{"formula": "amorphous InGaZn₄O₇ with an amorphous Al₂O₃ overlayer", "case": "O atom (bonded to 4 Zn at 1.91 to 2.10 Å; 6.5 Å into the amorphous InGaZn4O7 from the interface) in a stack", "xc": "PBEsol ΔSCF on HSE06 geometries", "remark": "atoms' shifts narrowly missed their lab check; one small model of the interface", "core-level O 1s binding-energy shift (relative to the mean line inside the amorphous InGaZn4O7) [eV]": 0.17, "initial-state part of the O 1s shift (relative to the mean line inside the amorphous InGaZn4O7) [eV]": 0.07, "final-state (screening) part of the O 1s shift (relative to the mean line inside the amorphous InGaZn4O7) [eV]": 0.10}